{"formula": "perovskite CaHfO3", "case": "(110) film at +2% biaxial strain, space group Pnma, pseudocubic axes a ≤ b, single domain at 0 K and fixed strain", "xc": "r2SCAN+rVV10 with PBEsol's Born charges and ε∞", "remark": "not checked against measurements", "isotropic average of the static dielectric tensor": 32.2, "static relative permittivity along the film normal": 24.1, "static k-value in the a direction": 23.7, "static dielectric constant along b": 23.7, "c-axis static κ": 49.1}
{"formula": "polar orthorhombic (Pca21) Hf0.5Zr0.5O2 with Y on 6.25% of the cation sites and compensating vacancies on 1.56% of the O sites", "case": "(001)-oriented film at +2% biaxial strain, single Hf15Zr15Y2O63 special quasirandom structure", "xc": "DFT-PBEsol", "remark": "not checked against measurements", "one third of the trace of the static dielectric tensor at fixed strain": 26.6, "ε⊥ (static, normal to the film plane, fixed strain)": 27.4, "direction-averaged optical permittivity": 5.23, "static dielectric tensor component ε11 at fixed strain, with 1 along the long axis a": 22.5, "constant-strain static dielectric constant, b-axis component": 30.0, "static relative permittivity εr along the polar c-axis at constant strain": 27.4}
{"formula": "cerium-doped Hf0.5Zr0.5O2 in the polar Pca2_1 phase, Ce on 9.38% of cation sites", "case": "fully relaxed Zr15Hf14Ce3O64 supercell, one special quasi-random structure", "xc": "DFT-HSE06", "one third of the trace of the static dielectric tensor at fixed strain": 24.7, "static dielectric tensor component ε11 at fixed strain, with 1 along the long axis a": 21.1, "constant-strain static dielectric constant, b-axis component": 26.2, "static relative permittivity εr along the polar c-axis at constant strain": 26.9}
{"formula": "monoclinic HfO2, space group P21/c, anion-doped with nitrogen (3.12% of anion sites) and containing 1.56% compensating oxygen vacancies", "case": "coherent with the polar phase's (001) plane at +2% biaxial strain, in its own energetically preferred orientation, Hf32O61N2 simulation cell", "xc": "DFT-PBEsol", "remark": "not checked against measurements", "one third of the trace of the static dielectric tensor at fixed strain": 18.2, "clamped out-of-plane static permittivity, with the long and twofold axes both in the film plane": 20.3, "direction-averaged optical permittivity": 5.02, "smallest principal component of the clamped static dielectric tensor": 15.6, "intermediate principal static dielectric constant at constant strain": 18.6, "largest principal static relative permittivity ε^S": 20.3}
{"formula": "tin-doped Hf0.5Zr0.5O2 in the polar Pca2_1 phase, Sn on 6.25% of cation sites", "case": "fully relaxed Hf15Zr15Sn2O64 supercell, one special quasi-random structure", "xc": "r2SCAN+rVV10", "one third of the trace of the static dielectric tensor at fixed strain": 22.8, "static dielectric tensor component ε11 at fixed strain, with 1 along the long axis a": 19.7, "constant-strain static dielectric constant, b-axis component": 24.3, "static relative permittivity εr along the polar c-axis at constant strain": 24.4}
{"formula": "silicon-doped HfO2 in the polar Pca2_1 phase, Si on 6.25% of cation sites", "case": "(001)-oriented film at -1% biaxial strain, single Hf30Si2O64 special quasirandom structure", "xc": "r2SCAN+rVV10", "remark": "not checked against measurements", "one third of the trace of the static dielectric tensor at fixed strain": 23.0, "ε⊥ (static, normal to the film plane, fixed strain)": 25.7, "direction-averaged optical permittivity": 4.65, "static dielectric tensor component ε11 at fixed strain, with 1 along the long axis a": 18.2, "constant-strain static dielectric constant, b-axis component": 25.3, "static relative permittivity εr along the polar c-axis at constant strain": 25.7}
{"formula": "cation-anion co-doped m-ZrO2 (P21/c), Ga on 6.25% of cation sites, F on 3.12% of anion sites", "case": "fully relaxed Zr30Ga2O62F2 supercell, one special quasi-random structure", "xc": "DFT-PBEsol", "one third of the trace of the static dielectric tensor at fixed strain": 20.0, "smallest principal component of the clamped static dielectric tensor": 16.7, "intermediate principal static dielectric constant at constant strain": 21.3, "largest principal static relative permittivity ε^S": 22.2}
{"formula": "titanium-doped tetragonal-phase ZrO2 (P42/nmc), doping level 6.25% of cation sites", "case": "lattice-matched to the polar phase's (111) plane under +1% biaxial strain, own minimum-energy orientation, cation disorder from a single Zr30Ti2O64 SQS", "xc": "DFT-PBEsol", "remark": "the same calculation in r2SCAN+rVV10 missed its lab check; the tetragonal cell is distorted, and is tetragonal only on average", "one third of the trace of the static dielectric tensor at fixed strain": 50.6, "static ε^S33 in the film frame, fourfold axis at ~55° to the film normal": 40.1, "smallest principal component of the clamped static dielectric tensor": 20.1, "intermediate principal static dielectric constant at constant strain": 50.6, "largest principal static relative permittivity ε^S": 81.1}
{"formula": "t-ZrO2 (space group P42/nmc) co-doped with 12.5% Gd and 6.25% Ge on cation sites plus 3.12% compensating V_O per O site", "case": "fully relaxed Zr26Gd4Ge2O62 supercell, one special quasi-random structure", "xc": "DFT-PBEsol", "remark": "the same calculation in r2SCAN+rVV10 missed its lab check; the tetragonal cell is distorted, and is tetragonal only on average", "one third of the trace of the static dielectric tensor at fixed strain": 33.0, "smallest principal component of the clamped static dielectric tensor": 27.9, "intermediate principal static dielectric constant at constant strain": 31.9, "largest principal static relative permittivity ε^S": 39.3}
{"formula": "rutile-phase TiO2 with 1 substitutional Zr on the Ti sublattice per 8-formula-unit supercell", "case": "(110) film clamped to the lattice of IrO2, space group P1, the ideal rutile cell's axes a ≤ b, single domain at 0 K and fixed strain", "xc": "r2SCAN+rVV10 with PBEsol's Born charges and ε∞", "remark": "this method missed its lab check; for one orientation of the dopants; the cell is polar, so this may be a frozen ferroelectric's response; undoped rutile TiO2 comes out much too soft", "isotropic average of the static dielectric tensor": 274, "static relative permittivity along the film normal": 223, "static k-value in the a direction": 248, "static dielectric constant along b": 213, "c-axis static κ": 362}
{"formula": "ZrO2 with the monoclinic P21/c structure, Sr acceptors on 6.25% of the cation sublattice, O-site vacancies (3.12%) providing charge compensation", "case": "lattice-matched to the polar phase's (001) plane under -2% biaxial strain, own minimum-energy orientation, cation disorder from a single Zr30Sr2O62 SQS", "xc": "r2SCAN+rVV10", "remark": "not checked against measurements", "one third of the trace of the static dielectric tensor at fixed strain": 20.2, "static permittivity normal to the film at fixed strain, with its long axis along the film's normal and its twofold axis in the film's plane": 17.2, "direction-averaged optical permittivity": 4.78, "smallest principal component of the clamped static dielectric tensor": 17.2, "intermediate principal static dielectric constant at constant strain": 20.2, "largest principal static relative permittivity ε^S": 23.1}
{"formula": "P42/nmc-phase Hf0.5Zr0.5O2 whose cation sites are 6.25% Al and whose O sites are 1.56% vacant, the vacancies compensating the dopant", "case": "lattice-matched to the polar phase's (111) plane under 0% biaxial strain, own minimum-energy orientation, cation disorder from a single Hf15Zr15Al2O63 SQS", "xc": "DFT (LDA)", "remark": "the same calculation in r2SCAN+rVV10 missed its lab check; the tetragonal cell is distorted, and is tetragonal only on average; functionals disagree widely", "one third of the trace of the static dielectric tensor at fixed strain": 48.5, "static ε^S33 in the film frame, fourfold axis at ~55° to the film normal": 33.9, "smallest principal component of the clamped static dielectric tensor": 19.7, "intermediate principal static dielectric constant at constant strain": 38.7, "largest principal static relative permittivity ε^S": 87.0}
{"formula": "monoclinic (P21/c) ZrO2 with Y on 6.25% of the cation sites and F on 3.12% of the anion sites", "case": "stress-free, one quasi-random Zr30Y2O62F2 cell", "xc": "DFT-PBEsol", "one third of the trace of the static dielectric tensor at fixed strain": 20.1, "smallest principal component of the clamped static dielectric tensor": 16.7, "intermediate principal static dielectric constant at constant strain": 21.2, "largest principal static relative permittivity ε^S": 22.5}
{"formula": "Al-substituted rutile TiO2 (8-f.u. supercell, 2 Al_Ti, 1 oxygen vacancy)", "case": "minimum-energy configuration among those tried, (001) film with in-plane lattice fixed to RuO2, SG Cm, ideal rutile axes a ≤ b, one domain, 0 K, constant strain", "xc": "DFT-PBEsol", "remark": "the same calculation in r2SCAN+rVV10 missed its lab check; undoped rutile TiO2 comes out much too soft", "isotropic average of the static dielectric tensor": 45.0, "static relative permittivity along the film normal": 72.2, "static k-value in the a direction": 31.4, "static dielectric constant along b": 31.4, "c-axis static κ": 72.3}
{"formula": "perovskite-structured LaAlO3", "case": "coherent (111) film at +2% biaxial strain, one R-3c domain, pseudocubic axes a, b, c from shortest to longest, 0 K, strain held constant", "xc": "r2SCAN+rVV10 with PBEsol's Born charges and ε∞", "remark": "not checked against measurements", "isotropic average of the static dielectric tensor": 28.1, "static relative permittivity along the film normal": 27.9, "static k-value in the a direction": 28.0, "static dielectric constant along b": 28.0, "c-axis static κ": 28.1}
{"formula": "HfO2 with the monoclinic P21/c structure, Sc acceptors on 6.25% of the cation sublattice, O-site vacancies (1.56%) providing charge compensation", "case": "lattice-matched to the polar phase's (001) plane under +3% biaxial strain, own minimum-energy orientation, cation disorder from a single Hf30Sc2O63 SQS", "xc": "DFT-r2SCAN", "remark": "not checked against measurements", "one third of the trace of the static dielectric tensor at fixed strain": 18.0, "clamped out-of-plane static permittivity, with the long and twofold axes both in the film plane": 19.5, "direction-averaged optical permittivity": 4.50, "smallest principal component of the clamped static dielectric tensor": 15.6, "intermediate principal static dielectric constant at constant strain": 18.8, "largest principal static relative permittivity ε^S": 19.6}
{"formula": "polar orthorhombic (Pca21) ZrO2 with Ba on 3.12% of the cation sites and compensating vacancies on 1.56% of the O sites", "case": "(001)-oriented film at 0% biaxial strain, single Zr31BaO63 special quasirandom structure", "xc": "DFT-r2SCAN", "remark": "not checked against measurements", "one third of the trace of the static dielectric tensor at fixed strain": 26.2, "ε⊥ (static, normal to the film plane, fixed strain)": 28.6, "direction-averaged optical permittivity": 5.00, "static dielectric tensor component ε11 at fixed strain, with 1 along the long axis a": 22.5, "constant-strain static dielectric constant, b-axis component": 27.5, "static relative permittivity εr along the polar c-axis at constant strain": 28.6}
{"formula": "perovskite-structured SrTiO3", "case": "(111) film clamped to the lattice of SrVO3, space group P-1, pseudocubic axes a ≤ b ≤ c, single domain at 0 K and fixed strain", "xc": "DFT-PBEsol", "remark": "the same calculation in r2SCAN+rVV10 missed its lab check; a very soft mode makes the permittivity uncertain normal to the film; functionals disagree over twofold along one direction; omits the quantum motion that keeps real SrTiO3 non-polar", "isotropic average of the static dielectric tensor": 497, "static relative permittivity along the film normal": 800, "static k-value in the a direction": 540, "static dielectric constant along b": 510, "c-axis static κ": 434}
{"formula": "(Lu, Ta) co-doped monoclinic HfO2 (P21/c) with 6.25% Lu and 6.25% Ta on the cation sites", "case": "fully relaxed Hf28Lu2Ta2O64 supercell, one special quasi-random structure", "xc": "DFT-PBEsol", "one third of the trace of the static dielectric tensor at fixed strain": 18.7, "smallest principal component of the clamped static dielectric tensor": 15.2, "intermediate principal static dielectric constant at constant strain": 19.4, "largest principal static relative permittivity ε^S": 21.4}
{"formula": "P42/nmc-phase Hf0.5Zr0.5O2 whose cation sites are 12.5% Bi and whose O sites are 3.12% vacant, the vacancies compensating the dopant", "case": "fully relaxed Hf14Zr14Bi4O62 supercell, one special quasi-random structure", "xc": "DFT-PBEsol", "remark": "the same calculation in r2SCAN+rVV10 missed its lab check; the tetragonal cell is distorted, and is tetragonal only on average", "one third of the trace of the static dielectric tensor at fixed strain": 39.1, "smallest principal component of the clamped static dielectric tensor": 25.1, "intermediate principal static dielectric constant at constant strain": 39.2, "largest principal static relative permittivity ε^S": 53.0}
{"formula": "cerium-doped tetragonal-phase ZrO2 (P42/nmc), doping level 12.5% of cation sites", "case": "lattice-matched to the polar phase's (001) plane under +2% biaxial strain, own minimum-energy orientation, cation disorder from a single Zr28Ce4O64 SQS", "xc": "DFT-PBEsol", "remark": "the same calculation in r2SCAN+rVV10 missed its lab check; the tetragonal cell is distorted, and is tetragonal only on average", "one third of the trace of the static dielectric tensor at fixed strain": 21.3, "zero-frequency out-of-plane permittivity, strain-clamped, with in-plane fourfold axis": 22.8, "smallest principal component of the clamped static dielectric tensor": 17.4, "intermediate principal static dielectric constant at constant strain": 22.9, "largest principal static relative permittivity ε^S": 23.6}
{"formula": "Y,Nb-codoped polar orthorhombic HfO2 (Pca2₁) with 12.5% Y and 12.5% Nb on the cation sites", "case": "fully relaxed Hf24Y4Nb4O64 supercell, one special quasi-random structure", "xc": "DFT-HSE06", "one third of the trace of the static dielectric tensor at fixed strain": 24.1, "static dielectric tensor component ε11 at fixed strain, with 1 along the long axis a": 20.5, "constant-strain static dielectric constant, b-axis component": 26.2, "static relative permittivity εr along the polar c-axis at constant strain": 25.8}
{"formula": "monoclinic (P21/c) Hf0.5Zr0.5O2 with Al on 3.12% of the cation sites, Ga on 3.12% of the cation sites and compensating vacancies on 1.56% of the O sites", "case": "stress-free, one quasi-random Hf15Zr15AlGaO63 cell", "xc": "DFT-HSE06", "one third of the trace of the static dielectric tensor at fixed strain": 17.9, "smallest principal component of the clamped static dielectric tensor": 15.3, "intermediate principal static dielectric constant at constant strain": 18.3, "largest principal static relative permittivity ε^S": 19.9}
{"formula": "m-phase Hf0.5Zr0.5O2 (P21/c), La dopant at 6.25% of cation sites, O vacancies at 1.56% (charge-compensating) and 1.56% (uncompensated) of O sites", "case": "fully relaxed Hf15Zr15La2O62 supercell, one special quasi-random structure", "xc": "r2SCAN+rVV10", "remark": "not checked against measurements; the gap is narrow, which makes responses unsure", "one third of the trace of the static dielectric tensor at fixed strain": 19.9, "direction-averaged optical permittivity": 5.17, "smallest principal component of the clamped static dielectric tensor": 16.5, "intermediate principal static dielectric constant at constant strain": 20.5, "largest principal static relative permittivity ε^S": 22.7}
{"formula": "Y,Ta-codoped polar orthorhombic ZrO2 (Pca2₁) with 3.12% Y and 3.12% Ta on the cation sites", "case": "fully relaxed Zr30YTaO64 supercell, one special quasi-random structure", "xc": "DFT-HSE06", "one third of the trace of the static dielectric tensor at fixed strain": 25.0, "static dielectric tensor component ε11 at fixed strain, with 1 along the long axis a": 21.1, "constant-strain static dielectric constant, b-axis component": 27.1, "static relative permittivity εr along the polar c-axis at constant strain": 26.8}
{"formula": "silicon-doped monoclinic Hf0.5Zr0.5O2, S.G. P21/c, 6.25% cation-site doping, 3.12% of O sites vacant and uncompensated", "case": "fully relaxed Hf15Zr15Si2O62 supercell, one special quasi-random structure", "xc": "DFT (LDA)", "remark": "not checked against measurements", "one third of the trace of the static dielectric tensor at fixed strain": 19.3, "direction-averaged optical permittivity": 5.51, "smallest principal component of the clamped static dielectric tensor": 16.6, "intermediate principal static dielectric constant at constant strain": 19.8, "largest principal static relative permittivity ε^S": 21.6}
{"formula": "polar orthorhombic (Pca21) Hf0.5Zr0.5O2 with Ca on 3.12% of the cation sites and compensating vacancies on 1.56% of the O sites", "case": "(111) film at -3% biaxial strain, one quasi-random Zr16Hf15CaO63 cell", "xc": "DFT-PBEsol", "remark": "not checked against measurements", "one third of the trace of the static dielectric tensor at fixed strain": 24.2, "ε⊥ (static, normal to the film plane, fixed strain)": 26.3, "direction-averaged optical permittivity": 5.27, "static dielectric tensor component ε11 at fixed strain, with 1 along the long axis a": 19.9, "constant-strain static dielectric constant, b-axis component": 24.4, "static relative permittivity εr along the polar c-axis at constant strain": 28.1}
{"formula": "polar orthorhombic (Pca21) HfO2 with Ba on 6.25% of the cation sites and compensating vacancies on 3.12% of the O sites", "case": "(001)-oriented film at +2% biaxial strain, single Hf30Ba2O62 special quasirandom structure", "xc": "r2SCAN+rVV10", "remark": "not checked against measurements", "one third of the trace of the static dielectric tensor at fixed strain": 24.4, "ε⊥ (static, normal to the film plane, fixed strain)": 25.5, "direction-averaged optical permittivity": 4.66, "static dielectric tensor component ε11 at fixed strain, with 1 along the long axis a": 22.2, "constant-strain static dielectric constant, b-axis component": 25.5, "static relative permittivity εr along the polar c-axis at constant strain": 25.5}
{"formula": "monoclinic (P21/c) HfO2 with Sr on 3.12% of the cation sites and compensating vacancies on 1.56% of the O sites", "case": "stress-free, one quasi-random Hf31SrO63 cell", "xc": "DFT-r2SCAN", "one third of the trace of the static dielectric tensor at fixed strain": 17.8, "smallest principal component of the clamped static dielectric tensor": 14.9, "intermediate principal static dielectric constant at constant strain": 18.7, "largest principal static relative permittivity ε^S": 19.9}
{"formula": "HfO2, tetragonal, S.G. P42/nmc", "case": "in-plane cell vectors of the polar phase's (101) plane scaled by +1% biaxial strain, own orientation of lowest energy", "xc": "DFT-PBEsol", "remark": "the same calculation in r2SCAN+rVV10 missed its lab check; functionals disagree widely", "one third of the trace of the static dielectric tensor at fixed strain": 85.4, "static ε^S33 in the film frame, fourfold axis at ~45° to the film normal": 66.4, "smallest principal component of the clamped static dielectric tensor": 17.7, "intermediate principal static dielectric constant at constant strain": 112.4, "largest principal static relative permittivity ε^S": 126.2}
{"formula": "polar orthorhombic (Pca21) HfO2 with Be on 9.38% of the cation sites and compensating vacancies on 4.69% of the O sites", "case": "stress-free, one quasi-random Hf29Be3O61 cell", "xc": "DFT-HSE06", "remark": "the polar phase is strongly distorted; a more distorted form of the stress-free polar phase is lower", "one third of the trace of the static dielectric tensor at fixed strain": 22.1, "static dielectric tensor component ε11 at fixed strain, with 1 along the long axis a": 18.8, "constant-strain static dielectric constant, b-axis component": 22.0, "static relative permittivity εr along the polar c-axis at constant strain": 25.5}
{"formula": "monoclinic (P21/c) Hf0.5Zr0.5O2 with Sc on 12.5% of the cation sites and Ta on 12.5% of the cation sites", "case": "stress-free, one quasi-random Hf12Zr12Sc4Ta4O64 cell", "xc": "r2SCAN+rVV10", "one third of the trace of the static dielectric tensor at fixed strain": 19.2, "smallest principal component of the clamped static dielectric tensor": 15.6, "intermediate principal static dielectric constant at constant strain": 20.1, "largest principal static relative permittivity ε^S": 21.9}